K4InI3Br2 (C2/m), +2% uniaxial strain along [010]; r2SCAN; mean electronic dielectric constant ε∞ 3.170; directionally averaged long-wavelength refractive index 1.780
Cs6OTe2 (P-3m1); HSE06 (remark: doubtful: it includes the strain energy of another functional's geometry); heat of formation -1.08 eV per atom
BaSn3Te4 (Pm-3m); LDA; volume per atom 33.4 Å³ per atom
ordered Mg0.5Cd0.25Zn0.25O (R-3m); r2SCAN (remark: doubtful); harmonic average of the effective mass of holes over crystal directions 1.133 m_e